First-principles data

crystal & symmetry & case & experiment & functional & remark & me* [m0] \\
\hline
Pb2ZrSnO6 & Pmm2 & - & - & PBEsol & - & 0.34 \\
cubic gallium(III) arsenide & - & -1% (001) biaxial strain & unstrained GaAs (cubic, F-43m): electron mass = 0.067 m_e (300 K) & PBEsol & - & 0.03 \\
Sr2HfZrO6 & P4/mmm & - & - & PBEsol & - & 0.49 \\
YScIn2N4 & Cm & +3% shear strain between [001] and [010] & - & r2SCAN & - & 0.18 \\
SnSi2O6 & C2 & -2.4% (100) biaxial strain & - & PBEsol & - & 0.55 \\
ferroelectric LiTaO3 & R3c & - & - & PBE & doubtful & 1.01 \\
Sr2TiSnO6 & I4/m & +0.5% (001) biaxial strain & - & PBEsol & - & 0.62 \\
ordered Mg0.4Zn0.6O & Cm & -2.4% (001) biaxial strain & - & r2SCAN & - & 0.28 \\